DFT results

* 6-atom niobium cluster on the (100) surface of copper, lowest form found, unreacted with the surface: RPBE (remark: the same calculation in r2SCAN+rVV10 missed its lab check) binding energy per atom relative to isolated adatoms (positive = bound) 1.92 eV, detachment energy of one atom to an isolated adatom 2.54 eV, energy per atom relative to the bulk metal 1.24 eV, E<sub>b</sub>/n relative to isolated gas-phase atoms (positive = bound) 5.15 eV, fragmentation energy into adsorbed clusters of 4 and 2 atoms 1.55 eV, fragmentation energy into adsorbed clusters of 3 and 3 atoms 2.35 eV
* Fe_3 cluster on the clean GaN(10-10) surface, lowest form found, unreacted with the surface: r²SCAN+rVV10 (remark: this method missed its lab check; the intact adatom is only metastable) binding energy per atom relative to isolated adatoms (positive = bound) 0.44 eV, detachment energy of one atom to an isolated adatom 0.72 eV
* 4-atom Nb cluster on clean beta-phase Si<sub>3</sub>N<sub>4</sub>(0001), lowest form found, unreacted with the surface: HSE06+D3(BJ)//r²SCAN+rVV10 (remark: the same calculation in r2SCAN+rVV10 missed its lab check; an atom lies within the surface; rests on an intact structure that is metastable against reacting with the surface; the surface is metastable, as it has a lower form) binding energy per atom relative to isolated adatoms (positive = bound) -0.10 eV
* a 4-atom Fe cluster on bare WC(0001), ending in W, lowest form found, unreacted with the surface: r²SCAN+rVV10 (remark: this method missed its lab check) binding energy per atom relative to isolated adatoms (positive = bound) 0.19 eV, detachment energy of one atom to an isolated adatom 0.26 eV, energy per atom relative to the bulk metal 0.39 eV, E<sub>b</sub>/n relative to isolated gas-phase atoms (positive = bound) 4.50 eV, fragmentation energy into adsorbed clusters of 2 and 2 atoms 0.59 eV
* Re_5 cluster on the clean NiAl(110) surface, lowest form found, unreacted with the surface: r²SCAN+rVV10 (remark: this method missed its lab check; the program warned about an electronic state) binding energy per atom relative to isolated adatoms (positive = bound) 1.64 eV, detachment energy of one atom to an isolated adatom 1.52 eV, energy per atom relative to the bulk metal 2.22 eV, E<sub>b</sub>/n relative to isolated gas-phase atoms (positive = bound) 5.74 eV, fragmentation energy into adsorbed clusters of 3 and 2 atoms 3.16 eV
* Nb_5 cluster on the clean MgO(100) surface, lowest form found, unreacted with the surface: r²SCAN+rVV10 (remark: this method missed its lab check) binding energy per atom relative to isolated adatoms (positive = bound) 2.52 eV, detachment energy of one atom to an isolated adatom 2.83 eV, energy per atom relative to the bulk metal 2.58 eV, E<sub>b</sub>/n relative to isolated gas-phase atoms (positive = bound) 4.18 eV, fragmentation energy into adsorbed clusters of 3 and 2 atoms 4.02 eV
* 4-atom nickel cluster on the (111) surface of platinum, lowest form found, unreacted with the surface: RPBE (remark: the same calculation in r2SCAN+rVV10 missed its lab check) binding energy per atom relative to isolated adatoms (positive = bound) 0.19 eV, detachment energy of one atom to an isolated adatom 0.25 eV, energy per atom relative to the bulk metal 0.56 eV, E<sub>b</sub>/n relative to isolated gas-phase atoms (positive = bound) 3.58 eV, fragmentation energy into adsorbed clusters of 2 and 2 atoms 0.58 eV
* a 3-atom Ru cluster on W(110), with half a layer of O in threefold hollows (2×1), lowest form found, including any reaction with the surface: RPBE (remark: the same calculation in r2SCAN+rVV10 missed its lab check; may include a change of the surface itself; it reacts with the surface, and a lower structure may well be missing) binding energy per atom relative to isolated adatoms (positive = bound) 0.13 eV
* a 3-atom Nb cluster on monolayer MoTe2, lowest form found, unreacted with the surface: r²SCAN+rVV10 (remark: this method missed its lab check; rests on an intact structure that is metastable against reacting with the surface) binding energy per atom relative to isolated adatoms (positive = bound) 1.45 eV, detachment energy of one atom to an isolated adatom 2.85 eV
* Re_4 cluster supported on a MoSe<sub>2</sub> monolayer, lowest form found, unreacted with the surface: HSE06+D3(BJ)//r²SCAN+rVV10 (remark: the same calculation in r2SCAN+rVV10 missed its lab check; rests on an intact structure that is metastable against reacting with the surface) binding energy per atom relative to isolated adatoms (positive = bound) 2.33 eV, E<sub>b</sub>/n relative to isolated gas-phase atoms (positive = bound) 3.57 eV, fragmentation energy into adsorbed clusters of 2 and 2 atoms 3.95 eV
* Cu_6 cluster on α-cristobalite SiO<sub>2</sub>(101) with 4.9 single silanols per nm², lowest form found, unreacted with the surface: HSE06+D3(BJ)//r²SCAN+rVV10 (remark: the same calculation in r2SCAN+rVV10 missed its lab check; the intact adatom is only metastable) binding energy per atom relative to isolated adatoms (positive = bound) 1.51 eV
* supported Cu_3 cluster on bare m-WO<sub>3</sub>(001), lowest form found, unreacted with the surface: r²SCAN+rVV10 (remark: this method missed its lab check) binding energy per atom relative to isolated adatoms (positive = bound) -0.36 eV, detachment energy of one atom to an isolated adatom -0.31 eV, energy per atom relative to the bulk metal 1.00 eV, E<sub>b</sub>/n relative to isolated gas-phase atoms (positive = bound) 3.14 eV